Simulation summary

θ-Al2O3 (C2/m), C on O's site, site 4i at 0.5 0 0.76, in the growth that favours it most
functional: r2SCAN with HSE06 band edges
remark: further charges may be stable
E_f(q = +2, EF = E_VBM): 0.25 eV